Calculated properties

* initially bare Ag(111), after adsorbing 6.9 S per nm², 0.86 nm² cell: r2SCAN+rVV10 (remark: a rebuilt layer, which a real surface needn't reach; from a provisional projection) initial mean ICOHP of intact Ag–Ag backbonds, surface Ag later bonded to 1 added S -0.60 eV, mean ICOHP per intact Ag–Ag back bond in the modified surface, surface Ag carrying 1 added S -0.57 eV